HgCdSTe (P3m1), (11-20) surface, 8.7 Å film by CHGNet 0.3.0 (machine-learned potential) -> surface energy σ 0.06 J m⁻²